Calculated properties

Crystal & Space group & System & Method & Remark & top zone-centre optical mode [cm^-1] \\
\hline
TiAg$_{3}$ & P6$_{3}$/mmc & - & r²SCAN & doubtful; without LO-TO splitting & 204 \\
ordered KCuSe$_{0.25}$S$_{0.75}$ & Imm2 & -2.4% isotropic strain within the (010) plane & PBEsol & without LO-TO splitting & 368 \\
RbLi2F3 & I4/mmm & - & PET-MAD-S 1.6 (machine-learned potential) & without LO-TO splitting & 465 \\
CsCl-type CoHf & - & lattice fixed to that of CoIn & optPBE-vdW & without LO-TO splitting & 174 \\
Mo$_{2}$GaC MAX phase & P6$_{3}$/mmc & - & HSEsol & without LO-TO splitting & 663 \\
Y$_{3}$Ru$_{2}$In & P4/mmm & - & HSE06 & without LO-TO splitting & 220 \\
Cd5ZnSSe5 & R3 & +0.5% biaxial strain in the (0001) plane & PBEsol & without LO-TO splitting & 269 \\
NaAlBiH & P6$_{3}$mc & - & PBEsol & without LO-TO splitting & 1592 \\
ordered Ba$_{0.5}$Ca$_{0.5}$AuBi & P$\bar{3}$m1 & - & PBEsol & without LO-TO splitting & 176 \\
Be2CdZn3Se6 & P3m1 & - & r²SCAN & without LO-TO splitting & 538 \\
CrFe$_{4}$Cu & F$\bar{4}$3m & - & r²SCAN & without LO-TO splitting & 397 \\
MgCdZnTeO6 & R3 & - & r²SCAN+D3(BJ)-ATM & without LO-TO splitting & 722 \\
In$_{7}$N$_{2}$P$_{5}$ & R3m & - & PBEsol & without LO-TO splitting & 514 \\
ilmenite-type CaSnO$_{3}$ & - & - & r²SCAN & without LO-TO splitting & 623 \\
Ti$_{6}$O & P$\bar{3}$1m & +2% axial strain along [11$\bar{2}$0] at fixed cross-section & CHGNet 0.3.0 (machine-learned potential) & without LO-TO splitting & 177 \\
L21 NbRu$_{2}$Al & - & ε_[111] = +0.5%, uniaxial & HSE06 & without LO-TO splitting & 313 \\